triclinic VSb3C8N8H20F24 in P1 | r2SCAN+rVV10 | bulk modulus 19 GPa